Computed values

a-InGaZnO (In:Ga:Zn = 2:3:1), In atom (bonded to 5 O; 3.50 Å from the defect) at interstitial H (charge -1; as H on metal; nearest metals Ga at 1.6 Å, In at 2.2 Å, Ga at 3.0 Å, Zn at 3.0 Å and Ga at 3.3 Å); HSE06 on r²SCAN geometries (remark: such values missed their lab check, which had only other elements; a learned potential made the glass; usually not the lowest form at this charge; includes a lasting rearrangement of the glass); ¹¹⁵In quadrupolar coupling constant C_Q: 167 MHz
the gas-phase dissociation Nb(NtBu)Br3⁺ → NbBr3 + NtBu⁺ (rearranged); ωB97M-V//ωB97X-D3(BJ) (remark: not checked against measurements; the double hybrid and the other functionals disagree); ΔE of dissociation at 0 K: 2.21 eV
amorphous HfO2 with 6.7 OH per nm², reaction WF6 → WF5* + F*, 1.19 nm² cell, gas at 10 Pa; transition-state theory on ωB97M-V//r²SCAN+rVV10 (remark: r2SCAN+rVV10 missed its lab check on sticking probabilities; a higher saddle may lie on the way; includes a rearrangement of the surface; one patch of a glass that a learned potential made; other bonds change too); base-10 logarithm of the unimolecular rate constant from the adsorbed state in s⁻¹ at 250 °C: 4.3
splitting of Si(OH)F₂-OSiH₃ (model cluster for SiO₂) at its Si–O bond by the HF₂⁻ anion together with the NH₄⁺ cation in aqueous medium, 3 further explicit waters, etchant at 1 mol/L, its parts already together, associative path; ωB97M-V/C-PCM//B3LYP-D4 (remark: this method missed its lab check; the change with temperature is unreliable); log₁₀(k_TST/s⁻¹) per bond (80 °C, [preassociated etchant] = 1 M): 5.7
a-InGaZnO (In:Ga:Zn = 3:1:1), 12 O atoms (those within 4 Å of the defect) at interstitial H (charge -1; as H on metal; nearest metals Ga at 1.6 Å, Ga at 2.1 Å, Ga at 3.1 Å, In at 3.2 Å and In at 3.2 Å); r2SCAN (remark: not checked against measurements; a learned potential made the glass; usually not the lowest form at this charge; without the cell's charged background, about 0.2 eV higher per unit of positive charge); mean initial-state chemical shift in O 1s binding energy with respect to the same sites in the defect-free host: -0.21 eV
gaseous TaF5(NCMe)⁺, doublet, rearranged, cation of: (acetonitrile)pentafluorotantalum; ωB97X-D3(BJ); Hirshfeld charge of the tantalum atom: 1.18 e; least positive Hirshfeld partial charge among the fluorine atoms: -0.13 e; most positive F net atomic charge by Hirshfeld partitioning: 0.00 e; Ta Hirshfeld spin population: 0.01; least positive Hirshfeld spin population of any fluorine atom: 0.00; highest Hirshfeld-partitioned spin population at a single F center: 0.09
the aqueous equilibrium [In(H2O)6]³⁺ + Cl⁻ ⇌ [InCl(H2O)5]²⁺ + H2O; PBE0-D3(BJ)/SMD//B3LYP-D4 with no outer waters (remark: the same calculation in ωB97M-V/SMD missed its lab check; the method's mean absolute error on like measurements is 8.8 log units); log10 of the stability constant at 25 °C: 14.8
C [Fd-3m], interstitial Al, in the lowest form on its migration path; HSE06 (remark: the same calculation in r2SCAN missed its lab check); relaxation volume of the defect with charge +1, electron chemical potential at the VBM: 15.0 Å3; trace of the relaxation volume tensor for q = +1, EF at the CBM: 15.8 Å3
Pt_5/h-BN monolayer, lowest form found, unreacted with the surface; r²SCAN+rVV10 (remark: this method missed its lab check); island binding energy per atom with respect to well-separated adatoms (> 0 if bound): 1.86 eV; energy to remove one atom from the cluster as an isolated adatom: 2.35 eV; E/atom above the bulk metal: 2.55 eV; per-atom atomisation energy of the adsorbed cluster into gas-phase atoms, leaving the clean slab: 3.56 eV; energy required to break up into separate 3- and 2-atom clusters on the surface: 3.36 eV
clean (111) facet of Cu, reaction AlMe2(OiPr) → AlMe(OiPr)* + Me* (AlMe2(OiPr) = isopropoxodimethylaluminium) at a full inhibitor layer of butanethiol (bound by BuSH → C4H9S* + ½ H2; 6.1 per nm²), 1.48 nm² cell, gas at 10 Pa; transition-state theory on r²SCAN+rVV10 (remark: not checked against measurements; from a constrained structure, not a true saddle; the final products' energy is unknown; the inhibitors move aside, over an unknown barrier; with estimated vibrations); base-10 logarithm of the per-site net rate in s⁻¹ at 150 °C, assuming no competing reactions: -53.0; base-10 logarithm of the per-site net rate in s⁻¹ at 250 °C, assuming no competing reactions: -43.2; base-10 logarithm of the per-site net rate in s⁻¹ at 350 °C, assuming no competing reactions: -36.5
wurtzite GaN [P63mc], Si on N's site, net spin 0 μB at charge +3 and 1 μB at charge +2; HISS (remark: it has rearranged away from the named sites; one charge is never the lowest (negative U); the same atoms are lower as another defect); ΔQ in the one-dimensional configuration coordinate diagram (+3/+2): 2.57 amu^½ Å; max. atomic displacement, +3/+2: 0.18 Å
SnCl4 adsorbed on bare NiAl(110), coverage 1.08 per nm², intact; r²SCAN+rVV10 (remark: partly dissociated, with a bond stretched by over 18%; at best metastable, as a reacted form is lower in r2SCAN+rVV10); surface deformation energy: 0.35 eV; molecular deformation energy on adsorption: 5.74 eV; interaction energy between the deformed adsorbate and the deformed surface: -9.20 eV; adsorption energy contribution from nonlocal vdW correlation: -0.62 eV; adsorption-induced change in zero-point energy: -0.02 eV; top harmonic vibrational wavenumber of the adsorbate: 377 cm-1
rutile-type TiO₂ with 4 Si substituted for Ti per 8 formula units, one quasi-random cell, stress-free, space group Cm; r²SCAN+rVV10 (remark: not checked against measurements); normalized projection of the VBM onto O atoms: 0.99; normalized projection of the CBM onto Ti atoms: 0.87; normalized projection of the CBM onto O atoms: 0.10
amorphous Ga-Zn-O with Ga:Zn = 1:2, O atom (bonded to 1 Ga and 2 Zn; 3.09 Å from the defect) at an O vacancy (charge 0; the missing O was bonded to 1 Ga and 2 Zn; nearest metals Zn at 1.4 Å, Ga at 1.5 Å, Zn at 2.2 Å, Ga at 3.2 Å and Ga at 3.5 Å); r2SCAN (remark: not checked against measurements; a learned potential made the glass; with the core hole its sign may differ); O 1s binding energy shift without final-state effects, relative to the O average in the defect-free film: -0.12 eV; O 1s binding energy shift in the initial-state approximation, relative to the same atom without the defect: -0.08 eV
gaseous Zr(NH2)(NMe2), name: amido(dimethylamido)zirconium; CCSD(T)//ωB97X-D3(BJ) (remark: not checked against measurements); vertical detachment energy of the anion: 0.66 eV
YAG (Y3Al5O12) [Ia-3d], Zn on Al's site, on the 24d site with 4 O neighbours at a mean 1.77 Å; HSE06 (remark: a charge may not be stable; the host's gap may be too narrow; not checked against measurements); (3+/2+) CTL above the VBM: 0.13 eV; (3+/2+) CTL below the CBM: 6.16 eV